{"compound": "orthorhombic MgZnSnO4", "space_group": "Pmc2_1, #26", "method": "HSE03", "remark": "doubtful: it includes the strain energy of another functional's geometry", "ΔH_mix relative to Mg2SnO4 (Pbam) and Zn2SnO4 (Pbam) [meV atom⁻¹]": 8.157}